Calculated properties

cubic TaFeRhZn [No. 216] was studied in r2SCAN meta-GGA, where its density of states at the Fermi level equals 0.61 per eV per atom.